Compound & Symmetry & Case & Functional & Peak thermoelectric power factor (PF) for holes at 600 K with a constant relaxation time of 10 fs [μW/(cm K²)] & Doping-optimized p-type power factor along the most favorable axis at 600 K for a 10 fs scattering time [μW/(cm K²)] & Best-to-worst-axis S²σ ratio at 600 K, at the hole concentration that maximizes the best-axis S²σ \\
\hline
SrCdO2 & R-3m, rhombohedral & temperature: 600, bands: hse06, doping: 21 & Boltzmann transport at a constant relaxation time (r2SCAN's bands fitted to HSE06's, with spin-orbit coupling) & 165.1 & 174.6 & 1.2 \\
cesium magnesium bromide & Pm-3m, cubic & temperature: 600, bands: hse06, doping: 21 & Boltzmann transport at a constant relaxation time (r2SCAN's bands fitted to HSE06's, with spin-orbit coupling) & 39.6 & 39.6 & 1.0 \\